First-principles data

Compound, Symmetry, Case, expt., Theory, Remark, Result
rhombohedral Cr2Hf2C3, "R3m, no. 160", -1% equibiaxial strain in (10-10), -, DFT (r2SCAN), "doubtful: the average over energy may be far from the value at the Fermi level itself, and can even change the other way", N(E) within ~0.2 eV of EF 0.238 states/eV per atom
hexagonal CaZnSi, "P63/mmc, no. 194", "(0001) in-plane biaxial strain of -2.25%, no out-of-plane cell relaxation", -, optPBE-vdW, -, N(E) within ~0.2 eV of EF 0.258 states/eV per atom; strain energy per atom 13.21 meV per atom; ⟨σ∥⟩ (tension positive) -4.375 GPa
tetragonal La2Ni3ZnSb4, "P-4m2, no. 115", -, -, BLYP, "doubtful: the average over energy may be far from the value at the Fermi level itself, and can even change the other way", N(E) within ~0.2 eV of EF 0.409 states/eV per atom
CaPdP, P63/mmc, -, -, DFT-PBEsol, -, N(E) within ~0.2 eV of EF 0.611 states/eV per atom
NpFe2Si2, I4/mmm, -, -, MVS, doubtful, N(E) within ~0.2 eV of EF 0.834 states/eV per atom; spin polarisation in the vicinity of the Fermi level -48.48 %; largest on-site spin moment 3.304 Bohr magnetons
hexagonal W2AlC, "P63/mmc, no. 194", +3.38% shear deformation between [11-20] and [0001], -, optB88-vdW, -, N(E) within ~0.2 eV of EF 0.671 states/eV per atom
FeGeAl, I4mm, -, -, DFT (LDA), -, N(E) within ~0.2 eV of EF 0.483 states/eV per atom; Fermi velocity averaged over the Fermi surface 2.848 10⁵ m/s; spin polarisation in the vicinity of the Fermi level -8.07 %; largest on-site spin moment 0.925 Bohr magnetons; magnetocrystalline anisotropy per atom (positive favours an easy axis over an easy plane) -0.034 meV per atom; Ku -0.442 MJ/m³
rhombohedral Pb2Se3, "R-3c, no. 167", -1% equibiaxial strain in (0001), -, TM, -, N(E) within ~0.2 eV of EF 0.834 states/eV per atom
trigonal Fe2In, "P-3m1, no. 164", keeping the Fe2Al lattice, -, WC, -, N(E) within ~0.2 eV of EF 0.548 states/eV per atom; Fermi velocity averaged over the Fermi surface 4.698 10⁵ m/s; spin polarisation in the vicinity of the Fermi level -29.75 %; largest on-site spin moment 2.208 Bohr magnetons
tetragonal YPd6Sb, "P4/mmm, no. 123", under uniaxial strain of +2.4% in the [001] direction, -, LAK, -, N(E) within ~0.2 eV of EF 0.460 states/eV per atom
V6C3P, R3, -, -, hybrid DFT (HSE06), -, N(E) within ~0.2 eV of EF 0.368 states/eV per atom
tetragonal La2Cu3AlSn4, "P-4m2, no. 115", -, -, hybrid DFT (HSE06), -, N(E) within ~0.2 eV of EF 0.132 states/eV per atom
cubic Ca3IrO6, "Fm-3m, no. 225", -, -, SCAN, "doubtful: a missing or small moment may come from starting with too little spin, or none", N(E) within ~0.2 eV of EF 0.664 states/eV per atom; largest on-site spin moment 0.000 Bohr magnetons
tetragonal Ti2Ni2In, "P4/mbm, no. 127", -, -, DFT (r2SCAN), -, N(E) within ~0.2 eV of EF 0.551 states/eV per atom
tetragonal WGe2, "I4/mmm, no. 139", -, -, WC, -, N(E) within ~0.2 eV of EF 0.293 states/eV per atom; Fermi velocity averaged over the Fermi surface 4.633 10⁵ m/s
hexagonal Sc3CoIn, "P63/mmc, no. 194", -, -, MS2, -, N(E) within ~0.2 eV of EF 0.908 states/eV per atom
orthorhombic Nb4Mo3Ru, "Pmmm, no. 47", "(001) in-plane biaxial strain of +2%, no out-of-plane cell relaxation", -, r2SCAN-L, -, N(E) within ~0.2 eV of EF 0.624 states/eV per atom
tetragonal Cs2Lu2Bi2S, "I4/mmm, no. 139", -, -, hybrid DFT (HSE06), -, N(E) within ~0.2 eV of EF 0.200 states/eV per atom
tetragonal Ca2Ir3As4, "P4mm, no. 99", under uniaxial strain of +1.5% in the [001] direction, -, DFT (r2SCAN), doubtful, N(E) within ~0.2 eV of EF 0.371 states/eV per atom
VCu8, I4/mmm, +4.5% uniaxial strain along [001], -, DFT (r2SCAN), not the ground state, "N(E) within ~0.2 eV of EF 0.399 states/eV per atom; spin polarisation in the vicinity of the Fermi level 21.82 %; largest on-site spin moment 2.091 Bohr magnetons; strain energy per atom 7.103 meV per atom; σ (uniaxial, tension positive) 4.667 GPa"
Co5Fe2, C2/m, -, -, N12, -, N(E) within ~0.2 eV of EF 1.069 states/eV per atom; spin polarisation in the vicinity of the Fermi level -58.46 %; largest on-site spin moment 2.433 Bohr magnetons
UPd2Al3, P6/mmm, -, ordered moment = 0.83 μB (for U), WC, not the ground state, N(E) within ~0.2 eV of EF 1.344 states/eV per atom; spin polarisation in the vicinity of the Fermi level 69.48 %; largest on-site spin moment 1.963 Bohr magnetons
TiVCSi, P-3m1, -, -, DFT (LDA), -, N(E) within ~0.2 eV of EF 0.447 states/eV per atom
SrN, C2/m, +2.25% shear strain between [100] and [010], -, DFT (r2SCAN), -, N(E) within ~0.2 eV of EF 0.499 states/eV per atom; strain energy per atom 0.675 meV per atom; σ_shear 0.447 GPa